HSE06 hybrid DFT run on BaRh2P2 (I4/mmm), nickel atom occupying a rhodium lattice site, substitution level 1/10 finished: density of states N(E) averaged over approximately EF ± 0.4 eV = 0.451 states/eV per atom
DFT-LDA run on ScCo2NiC (P4/mmm) finished: density of states N(E) averaged over approximately EF ± 0.4 eV = 0.682 states/eV per atom
mBEEF run on Sc6ZnBi2 (P-62m) finished: density of states N(E) averaged over approximately EF ± 0.4 eV = 1.160 states/eV per atom
r2SCAN meta-GGA run on SnSi5 (P3m1), arsenic atom occupying a silicon lattice site (site 5 of 10), substitution level 1/30 finished: density of states N(E) averaged over approximately EF ± 0.4 eV = 0.133 states/eV per atom